Simulation summary

free-standing ZrO₂ slab (parent phase: polar orthorhombic Pca21, orientation: (001), cation layers: 6), polar c axis, 1×2 cell, 2 OH⁻ on the P+ face, 2 H⁺ on the P− face and 1 Hf_Zr per 53 Å², Hf in the P− surface cation layer
functional: r²SCAN on r²SCAN+rVV10 geometries
remark: the same calculation in r2SCAN+rVV10 missed its lab check
segregation energy from the film's middle (negative if favorable): 0.043 eV per Hf